Computed values

| compound | space group | functional | remark | electron effective mass m* [m₀] |
|---|---|---|---|---|
| monoclinic Ga2Al2BiSb3 | C2 | r2SCAN+rVV10 | doubtful | 0.13 |